Simulation summary

* InGaZnO$_4$:Te (R3m, 11.1% substitution on the In site, [Te] = 1.4×10²¹ cm⁻³), crystal with Ga and Zn in separate layers, periodic array of neutral dopants, at the undoped r2SCAN lattice, site symmetry m, no spin-orbit coupling: LAK on r2SCAN geometries (remark: not checked against measurements; another form is close in energy, and other methods may prefer it) mean energy of the Te p level in the conduction band (above the valence band edge) 5.21 eV, bottom of the Te p level in the conduction band (above the valence band edge) 4.32 eV, top of the Te p level in the conduction band (above the valence band edge) 5.89 eV, filling of the Te p level in the conduction band 0.0 %, share on Te of the Te p level in the conduction band 32 %